Calculated properties

Calculations on interstitial H (charge 0; as H on metal; nearest metals Zn at 1.8 Å, Zn at 2.3 Å, In at 3.2 Å, Ga at 3.2 Å and In at 3.3 Å) in non-crystalline InGaZnO<sub>4</sub> with HSE06 on r2SCAN geometries (remark: not checked against measurements; a learned potential made the glass; the structure isn't a minimum in HSE06; this form is never the stable one in HSE06) yield a standard deviation of the whole ESR pattern from In, Ga and H hyperfine splittings of 20.1 mT, a standard deviation of the whole ESR pattern from In, Ga and H hyperfine splittings (without the nucleus that adds most) of 3.4 mT and a participation ratio of the spin (as a share of a cell of about 170 atoms) of 0.025.